PBEsol+D3 gives K3SbO4 (space group Imm2) a mean electron mass of 0.49 m_e.
LDA gives RbK2Cu3Bi2 (space group R-3m) (remark: doubtful) a mean electron mass of 0.20 m_e.
r2SCAN gives ordered W0.75Mo0.25O3 (space group Pmm2) (+1% biaxial strain in the (010) plane, other dimensions held) (remark: doubtful) a mean electron mass of 0.27 m_e.
r2SCAN+D3(BJ) predicts that ordered InTe0.5Se0.25S0.25 (space group R3m) has a mean electron mass of 0.11 m_e.
LDA gives chalcopyrite cadmium silicon phosphide a mean electron mass of 0.34 m_e.
PBEsol predicts that Cs2SrS2O8 (space group R-3m) has a mean electron mass of 0.46 m_e.
HSE06 gives MgScAlTe4 (space group I-4) (+1% uniaxial strain along [110]) a mean electron mass of 0.50 m_e.
LDA predicts that Sr2BiSbO6 (space group C2/m) has a mean electron mass of 0.45 m_e.
PBEsol predicts that Ir2BiAsS2 (space group P2_1) (remark: doubtful) has a mean electron mass of 0.56 m_e.
r2SCAN predicts that ScBiO3 (space group Cc) has a mean electron mass of 0.51 m_e.
r2SCAN predicts that Pb2Sn3O8 (space group C2/m) has a mean electron mass of 0.41 m_e.
HSE06 predicts that Ca4P2HBr (space group R-3m) has a mean electron mass of 0.57 m_e.
r2SCAN predicts that ordered Cs0.5Rb0.5O4Br0.5Cl0.5 (space group R3m) has a mean electron mass of 1.14 m_e.
r2SCAN predicts that La2BiAsO4Te2 (space group Amm2) has a mean electron mass of 0.18 m_e.
In experiments on ZnSe (F-43m), the electron mass is 0.16 m_e (298 K, density-of-states). PBEsol gives zinc selenide (ZnSe) (space group P4_2/mnm) a mean electron mass of 0.11 m_e.
AK13 gives LiAgScAlSe4 (space group Aem2) (remark: doubtful) a mean electron mass of 0.69 m_e.